DFT results

Crystal, Symmetry, System, Functional, Remark, Result, measured
C4 Ge2 Si1 Sn1, No. 24, -, HSE06, -, mean distance from Sn to its 4 nearest neighbours 2.136 Å, -
Mg1 Mn1 P1, No. 129, -, r2SCAN+SOC, -, "density of states within about 0.2 eV of the Fermi level 0.328 states/eV per atom; largest spin moment on one atom 2.494 μB; largest orbital moment on one atom, in size 0.006 μB", -
Mo1 Ti2 (001) surface, No. 139, thickness t = 18.9 Å, HSE06, -, calculated band gap 0.0 eV, -
chalcopyrite AgGaS2, I-42d, "Sc substituting for Ag, 1 in 16", GGA-PBEsol, "doubtful: the moment doesn't fit the electron count, so bands are partly filled on this k-mesh", calculated widest gap near the Fermi level 0.909 eV; calculated gap between filled and empty levels 0.000 eV, "undoped AgGaS2 (chalcopyrite, I-42d): band gap = 2.6 eV (direct, approximate)"
UCu2As2, P-3m1, -, HSE12s, -, net magnetic moment 0.4 μB/atom, -
Ni1 Rh4 (101) surface, No. 87, thickness t = 9.4 Å, r²SCAN, -, density of states within about 0.2 eV of the Fermi level 1.577 states/eV per atom, -
S3 Se4 Sn4 Te1, No. 6, "neutral V_S center (site 1 of 3), 24-atom host supercell, chemical potentials taken from the elemental phases", LDA, -, formation energy 1.5 eV, -
Pb5 Se4 Te1, No. 2, -, SCAN0, -, calculated band gap 1.6 eV, -
S4 Sn1 Te1, No. 10, "two-dimensional (2D) nanosheet, number of layers: 2", HSE06+D3, -, calculated smallest direct gap 1.651 eV, -
Ca3 Sn5, No. 63, -, HSE06, -, density of states within about 0.4 eV of the Fermi level 0.325 states/eV per atom, -
Ir8 Y3 Zr1, No. 8, "neutral V_Y center (next to 12 Ir, 1 Y and 3 Zr), 36-atom simulation cell", r²SCAN, -, mean outward shift of the defect site's first shell of neighbours -0.099 Å; largest shift of a host atom 0.504 Å, -
As2 Pd1 Zr1, -, "(100) surface slab, approximately 8 Å thick, indexed in the unit cell of the ordered structure", HSE06, -, density of states within about 0.2 eV of the Fermi level 0.454 states/eV per atom, -
Cd4 S5 Te1 Zn2, No. 8, "neutral V_Cd center (site 1 of 4), 24-atom simulation cell", r²SCAN, "doubtful: the moment doesn't fit the electron count, so bands are partly filled on this k-mesh", calculated widest gap near the Fermi level 1.426 eV; calculated gap between filled and empty levels 0.000 eV, -
Sc4S, R-3m, "Se substituting for S, 1 in 7", OFR2, -, density of states within about 0.4 eV of the Fermi level 1.334 states/eV per atom, -
Al1 In1 O8 Os2, No. 2, -, r²SCAN, -, mean distance from In to its 6 nearest neighbours 2.142 Å, -
YScPd2, P4/mmm, "(110) surface, 7.1 Å film", r²SCAN, -, work function 3.4 eV, -